Simulation summary

| Formula | Space group | Method | Remark | MgSbSe3–MgAsSe3 mixing energy (R-3 endmembers as reference) [meV atom⁻¹] |
|---|---|---|---|---|
| Mg2SbAsSe6 | R3 | SCAN+rVV10 | doubtful: it includes the strain energy of another functional's geometry | 3.351 |